sample 3 of the Si0.5Ge0.5/amorphous Ti0.50(Si,Ge)0.50 junction with P in place of Si at site 1 of plane 2 (coordination shell: 4 Si); HSE06+SOC; impurity segregation energy from the bulk -1.08 eV; change in electron Schottky barrier height -0.251 eV